Computed values

β-Ga2O3 (100)/CaSi interface by r2SCAN with HSE06 band edges (remark: this method failed its lab check) → φBn -0.02 eV, φBp 4.21 eV
monolayer WSi2N4 on CuZn(110) by r2SCAN+rVV10 with HSE06 band edges (remark: this method failed a lab check: a barrier's change between two contacts, against spectra) → φBn 1.472 eV, φBp 1.222 eV
BP (001)/ScRh interface by r2SCAN with HSE06 band edges (remark: this method failed its lab check) → φBn 0.66 eV, φBp 1.28 eV
monolayer α-In2Se3 (octahedral In down)/Pb (110) interface by r2SCAN+rVV10 with HSE06 band edges (remark: this method failed a lab check: a barrier's change between two contacts, against spectra) → φBn -0.488 eV, φBp 2.026 eV
InP (110)/Pt2Ge interface by r2SCAN with HSE06 band edges (remark: this method failed a lab check: a barrier's change between two contacts on one III–V crystal; this method failed a lab check: a barrier's change between two nitrides or other such compounds on Si or Ge) → φBn 0.38 eV, φBp 0.96 eV
AlGaN2 (0001)/Zr2Cu interface by r2SCAN with HSE06 band edges (remark: this method failed its lab check) → φBn 1.54 eV, φBp 2.65 eV
Si0.7Ta0.3O2.15 on top of InP by r2SCAN with hybrid band edges (remark: a learned potential made the glass; this method failed its lab check) → conduction band offset (CBO, Si0.7Ta0.3O2.15 relative to InP) 2.918 eV, valence band offset (VBO, hole barrier) 3.788 eV
Er on AlSb(110) by r2SCAN with HSE06 band edges (remark: this method failed a lab check: a barrier's change between two contacts on one III–V crystal; this method failed a lab check: a barrier's change between two nitrides or other such compounds on Si or Ge; 4f levels left out) → φBn 0.71 eV, φBp 0.86 eV
Ge2Sb2Te5 (0001) contacted by Pt2Si (112) by r2SCAN+rVV10 with HSE06 band edges (remark: this method failed a lab check: a barrier's change between two metals on one substrate) → φBn 0.10 eV, φBp 0.23 eV
ZnO (0001)/Pd3B interface by r2SCAN with HSE06 band edges (remark: this method failed its lab check) → φBn 0.11 eV, φBp 2.39 eV
Ge (111)/CoSi interface by r2SCAN with HSE06 band edges → φBn 0.60 eV, φBp 0.05 eV
Fm-3m NdSb(100) on Cmcm YBO3(100) by r2SCAN+rVV10 with HSE06 band edges (remark: this method failed a lab check: a barrier's change between two metals on one substrate; 4f levels left out) → φBn 2.56 eV, φBp 4.56 eV
VNi2 on Si(111) by r2SCAN with HSE06 band edges (remark: this method failed its lab check) → φBn 0.54 eV, φBp 0.58 eV
Fe (110)/Hf-terminated SrHfO3 (010) by r2SCAN+rVV10 with HSE06 band edges → φBn 2.21 eV
ZnSnP2 (110) contacted by Ti3InN (110) by r2SCAN+rVV10 with HSE06 band edges (remark: this method failed a lab check: a barrier's change between two metals on one substrate) → φBn 1.12 eV, φBp 0.60 eV
β-Ga2O3 (001)/AuCu3 interface by r2SCAN with HSE06 band edges (remark: this method failed its lab check) → φBn 1.43 eV, φBp 2.76 eV